First-principles data

compound; system; method; remark; result
amorphous Al2O3 with 7.2 OH groups/nm²; "C atom (in C2F3O2; bonded to 2 O and C) of reacted CF3COOH (split into C2F3O2 (on Al) and H (on O)), surface concentration Γ = 0.90 nm⁻²"; HSE06 ΔSCF on r2SCAN+rVV10 geometries; "not checked against measurements; one small patch, and a learned potential made the glass; the surface is metastable, as it has a lower form; other products may be lower; less sure, as electrons probably drifted into a level that the hole pulls down"; C 1s binding energy shift relative to C bonded to 2 O and C in gas-phase CF3COOH -1.76 eV
clean NiAl(110) surface; "C atom (bonded to O and Co, and to Ni of the surface; one of 2 alike) of intact adsorbed CoCp(CO)2, surface concentration Γ = 1.08 nm⁻²"; RPBE ΔSCF on r2SCAN+rVV10 geometries; not checked against measurements; C 1s core-level shift relative to C bonded to O and Co in gas-phase CoCp(CO)2, after adding the work function of the adsorbate-free surface -2.30 eV
pristine Ru(0001); "C atom (in C2H6FSi; bonded to 3 H and Si; one of 2 alike) of reacted SiMe3F (split into C2H6FSi (on Ru) and CH3 (on Ru)), surface concentration Γ = 0.99 nm⁻²"; PBEsol ΔSCF on r2SCAN+rVV10 geometries; "not checked against measurements; other products may be lower"; core-level C 1s binding-energy shift (relative to C bonded to 3 H and Si in gaseous SiMe3F, after adding the adsorbate-free surface's work function) -1.29 eV
bare Si(100) p(2×2) surface with tilted dimers; "C atom (bonded to 2 F and C, and to Si of the surface; one of 2 alike) of intact adsorbed hexafluorobutadiene, surface concentration Γ = 0.85 nm⁻²"; r2SCAN ΔSCF on r2SCAN+rVV10 geometries; not checked against measurements; "C 1s binding energy shift relative to C bonded to 2 F and C in gas-phase C4F6 -3.06 eV; initial-state C 1s binding energy shift with respect to C bound to 2 F and another C in gaseous C4F6 -0.79 eV; final-state contribution to the C 1s core-level shift relative to C bonded to 2 F and C in gas-phase C4F6 -2.27 eV"
α-cristobalite SiO2(101) with 4.9 single silanols per nm²; "C atom (in C3H9O3Si; bonded to 3 H and Si; one of 2 alike) of the adsorbed product of the step O-SiMe3* + O3 → O-SiMe2(CH2-OOOH)* (earlier: SiMe3(NMe2) binds at O-H and loses NMe2 as HNMe2), coverage 0.61 per nm²"; r2SCAN ΔSCF on r2SCAN+rVV10 geometries; "not checked against measurements; the product may have lower forms"; "C 1s CLS (reference: C bonded to 3 H and 1 Si in gaseous TMSDMA) -0.01 eV; initial-state shift ΔE_init(C 1s) relative to C bonded to 3 H and Si in a free Me3SiNMe2 molecule 0.60 eV; final-state contribution to the C 1s core-level shift relative to C bonded to 3 H and Si in gas-phase SiMe3(NMe2) -0.61 eV"
clean RuAl(110) surface; "C atom (bonded to 3 C and Ru; one of 3 alike) of intact adsorbed (2,4-dimethylpentadienyl)(ethylcyclopentadienyl)ruthenium, surface concentration Γ = 1.00 nm⁻²"; r2SCAN ΔSCF on r2SCAN+rVV10 geometries; "not checked against measurements; partly dissociated, with a bond stretched by over 18%"; "core-level C 1s binding-energy shift (relative to C bonded to 3 C and Ru in gaseous Ru(EtCp)(dmpd), 1.43, 1.43, 1.50 and 2.15 Å from its heavy neighbours, after adding the adsorbate-free surface's work function) -1.11 eV; initial-state part of the C 1s shift (relative to C bonded to 3 C and Ru in gaseous Ru(EtCp)(dmpd), 1.43, 1.43, 1.50 and 2.15 Å from its heavy neighbours, after adding the adsorbate-free surface's work function) 1.21 eV; final-state (screening) part of the C 1s shift (relative to C bonded to 3 C and Ru in gaseous Ru(EtCp)(dmpd), 1.43, 1.43, 1.50 and 2.15 Å from its heavy neighbours, after adding the adsorbate-free surface's work function) -2.32 eV"
a-Si3N4 surface at coverages of 4.3 nm⁻² for NH2 and 4.3 nm⁻² for NH; "C atom (in CO2; bonded to 2 O, and to N of the surface) of reacted CO2 (turned into CH2NO2 (with NH2 from the slab, on Si)), surface concentration Γ = 0.86 nm⁻²"; r2SCAN ΔSCF on r2SCAN+rVV10 geometries; "not checked against measurements; one small patch, and a learned potential made the glass; the surface is metastable, as it has a lower form; other products may be lower; less sure, as electrons probably drifted into a level that the hole pulls down"; "C 1s core-level shift with respect to C bound to 2 O atoms in gaseous CO2 -3.45 eV; core-hole screening part of the C 1s CLS relative to C coordinated to 2 O in an isolated CO2 molecule -2.53 eV"
Ge(100)-(2×1):H,OH with one of each on every dimer and all OH along the same edge of the row; "C atom (in C9H24HfN3; bonded to 3 H and N; one of 3 alike) of the adsorbed product of the step O-H* + Hf(NEtMe)4 → O-Hf(NEtMe)3* + HNEtMe, surface concentration Γ = 0.78 nm⁻²"; r2SCAN ΔSCF on r2SCAN+rVV10 geometries; "not checked against measurements; the product may have lower forms"; "C 1s core-electron binding energy (CEBE) relative to that of C with 3 H and one N as bonded neighbors in the free TEMAH molecule -0.28 eV; C 1s BE shift due to initial-state effects, relative to C coordinated by 3 H and N in gas-phase TEMAH 0.52 eV; relaxation contribution to the C 1s chemical shift, referenced to C bonded to 3 H and one N in the free Hf(NEtMe)4 molecule -0.80 eV"
hydroxylated (-111) surface of monoclinic HfO2 with 2.3 terminal and 2.3 bridging OH groups per nm²; "C atom (in C4H10O3P; bonded to 2 H and 2 C; one of 2 alike) of reacted BuPO3H2 (split into C4H10O3P (on Hf) and H (on O)), surface concentration Γ = 0.76 nm⁻²"; r2SCAN ΔSCF on r2SCAN+rVV10 geometries; "not checked against measurements; other products may be lower"; "core-level C 1s binding-energy shift (relative to C bonded to 2 H and 2 C in gaseous BuPO3H2, 1.52 and 1.52 Å from its heavy neighbours) -0.23 eV; initial-state part of the C 1s shift (relative to C bonded to 2 H and 2 C in gaseous BuPO3H2, 1.52 and 1.52 Å from its heavy neighbours) 0.51 eV; final-state (screening) part of the C 1s shift (relative to C bonded to 2 H and 2 C in gaseous BuPO3H2, 1.52 and 1.52 Å from its heavy neighbours) -0.74 eV"
(2×2)-O_fcc/Ir(111) at θ_O = 0.25; "C atom (bonded to H, N and C; one of 2 alike) of intact adsorbed pyridine, surface concentration Γ = 0.98 nm⁻²"; PBEsol ΔSCF on r2SCAN+rVV10 geometries; "not checked against measurements; at best metastable, as a reacted form is lower"; core-level C 1s binding-energy shift (relative to C bonded to H, N and C in gaseous pyridine, after adding the adsorbate-free surface's work function) -0.73 eV
bare W(110); "C atom (in C5H5; bonded to H and 2 C, and to W of the surface; C-C 1.47 to 1.48 Å, C-surface W 2.37 Å; one of 2 alike) of the adsorbed product of the step RuCp2 → Ru(C5H5)* + C5H5*, coverage 0.88 per nm²"; r2SCAN ΔSCF on r2SCAN+rVV10 geometries; "not checked against measurements; the product may have lower forms"; "C 1s CLS (reference: C bonded to H, 2 C and Ru in RuCp2 gas, adsorbate-free surface WF added) -1.00 eV; initial-state part of the C 1s shift (relative to C bonded to H, 2 C and Ru in gaseous RuCp2, after adding the adsorbate-free surface's work function) 1.58 eV; final-state (screening) part of the C 1s shift (relative to C bonded to H, 2 C and Ru in gaseous RuCp2, after adding the adsorbate-free surface's work function) -2.58 eV"
pristine Mo(110); "C atom (in C8H10O2Ru; bonded to 2 H, C and Ru; one of 2 alike) of the adsorbed product of the step Ru(dmbd)(CO)3 → Ru(dmbd)(CO)2* + CO* (dmbd = 2,3-dimethylbutadiene), surface concentration Γ = 0.89 nm⁻²"; r2SCAN ΔSCF on r2SCAN+rVV10 geometries; "not checked against measurements; the product may have lower forms"; "core-level C 1s binding-energy shift (relative to C bonded to 2 H, C and Ru in gaseous Ru(dmbd)(CO)3, after adding the adsorbate-free surface's work function) -1.61 eV; initial-state part of the C 1s shift (relative to C bonded to 2 H, C and Ru in gaseous Ru(dmbd)(CO)3, after adding the adsorbate-free surface's work function) 0.44 eV; final-state (screening) part of the C 1s shift (relative to C bonded to 2 H, C and Ru in gaseous Ru(dmbd)(CO)3, after adding the adsorbate-free surface's work function) -2.05 eV"
clean a-InGaZnO4 slab; "C atom (in C2H5Zn; bonded to 3 H and C) of reacted ZnEt2 (split into C2H5Zn (on O) and C2H5 (on In)), surface concentration Γ = 0.86 nm⁻²"; PBEsol ΔSCF on r2SCAN+rVV10 geometries; "not checked against measurements; one small patch, and a learned potential made the glass; other products may be lower"; core-level C 1s binding-energy shift (relative to C bonded to 3 H and C in gaseous ZnEt2) -0.80 eV
bare NiSi(010), in the setting Pnma, whose b is the shortest axis; "C atom (in C2H6Al; bonded to 2 H and Al, and to Si of the surface) of reacted AlMe3 (split into C2H6Al (on Ni and Si) and CH3 (on Si)), coverage 0.89 per nm²"; r2SCAN ΔSCF on r2SCAN+rVV10 geometries; "not checked against measurements; the thin slab distorts; the surface is metastable, as it has a lower form; other products may be lower"; "C 1s XPS chemical shift vs. gas-phase Al(CH3)3 (its C bonded to 3 H and Al), corrected by adding the work function of the surface without the adsorbate -2.37 eV; initial-state part of the C 1s shift (relative to C bonded to 3 H and Al in gaseous AlMe3, after adding the adsorbate-free surface's work function) 0.67 eV; final-state (screening) part of the C 1s shift (relative to C bonded to 3 H and Al in gaseous AlMe3, after adding the adsorbate-free surface's work function) -3.04 eV"
bare MgO(100); "C atom (bonded to 3 H and Al; one of 2 alike) of intact adsorbed AlMe3, coverage 0.71 per nm²"; PBEsol ΔSCF on r2SCAN+rVV10 geometries; not checked against measurements; C 1s core-level shift with respect to C bound to 3 H and Al in gaseous TMA -1.66 eV
hydroxylated (-111) surface of monoclinic ZrO2 with 4.5 bridging OH groups per nm²; "C atom (bonded to 3 H and Si; one of 3 alike) of intact adsorbed SiMe3(NMe2), surface concentration Γ = 0.75 nm⁻²"; PBEsol ΔSCF on r2SCAN+rVV10 geometries; "not checked against measurements; a bond of the surface opens"; C 1s CLS (reference: C bonded to 3 H and 1 Si in gaseous TMSDMA) -0.57 eV